Calculated properties

| Compound | System | Functional | Remark | In 3d binding energy relative to the average for indium in the defect-free film [eV] |
|---|---|---|---|---|
| amorphous InGaZnO$_{4}$ quenched at 3 K/ps | In atom (neighbours O at 2.09, 2.14, 2.16, 2.21, 2.22 and 2.22 Å; nearest metal Ga at 3.00 Å), melt-quench model no. 8, without defects | r2SCAN ΔSCF | not checked against measurements; a learned potential made the glass | -0.35 |